Task: estimate the MACE-MPA-0 (machine-learned potential) result for a (010)-oriented surface of monoclinic SnPb4Se4Te in Cm (8.7 Å thick film).
Answer: surface energy σ 0.2 J m-2

Q: What does HSE06 give for a phosphorus substitutional on silicon (site 1 of 6) in orthorhombic SnGe3Si6 in Imm2 (on 1 of 18 sublattice sites)?
A: The theoretical largest energy gap near the Fermi level is 0.203 eV and the theoretical E_gap (HOMO-LUMO) is 0.000 eV.

Task: estimate the PBEsol result for a vanadium substitutional on titanium in trigonal TiHfSi in P31m (on 1 of 9 sublattice sites).
Answer: average DOS within approximately ±0.4 eV of the Fermi level 0.609 states/eV per atom

Q: What does LDA give for monoclinic PbGe3SSe3 in Cm?
A: The theoretical bandgap energy is 0.2 eV.